Calculations on vacant O site in amorphous InGaZnO4 (270 K/ps quench) (structure 4, 168 atoms per cell, E_F = E_C, μ = ½E(O2)) with DFT-HSE06 (remark: a learned potential made the glass; not checked against measurements) yield a formation energy at the most stable site (charge +2) of 1.74 eV and a formation energy at the most stable site (charge 0) of 2.61 eV. With DD-PBE0, we obtain for interstitial H in amorphous In-Ga oxide (In:Ga = 1:1) (180-atom sample no. 6, Fermi level at the conduction band minimum, against ½H2) (remark: a learned potential made the glass; not checked against measurements) a formation energy at the most stable site (charge +1) of -0.65 eV and a formation energy at the most stable site (charge -1, counting only the hydride at -1) of 0.56 eV. With DFT-r2SCAN, we obtain for amorphous indium gallium zinc oxide (In:Ga:Zn = 1:2:1 in atomic ratio) with interstitial hydrogen (structure 2, 171 atoms per cell, E_F = E_C, μ = ½E(H2)) (remark: a learned potential made the glass; not checked against measurements; includes a lasting rearrangement of the glass) a formation energy at the most stable site (charge -1, as a hydroxyl beside two trapped electrons) of 0.15 eV. With HSE06 (relaxed in HSE06), we obtain for an O vacancy in amorphous Ga-Zn oxide (Ga:Zn = 2:1) (168-atom sample no. 8, Fermi level at the conduction band minimum, against ½O2) (remark: a learned potential made the glass; not checked against measurements; corrected for the glass's own relaxation) a formation energy at the most stable site (charge +2) of 3.61 eV. With HSE06 (relaxed in HSE06), we obtain for amorphous indium gallium zinc oxide (In:Ga:Zn = 4:1:1 in atomic ratio) with interstitial hydrogen (structure 3, 174 atoms per cell, E_F = E_C, μ = ½E(H2)) (remark: a learned potential made the glass; not checked against measurements) a formation energy at the most stable site (charge +1) of -1.13 eV, a formation energy at the most stable site (charge -1, counting only the hydride at -1) of 0.60 eV and a formation energy at the most stable site (charge -1, as a hydroxyl beside two trapped electrons) of 0.27 eV.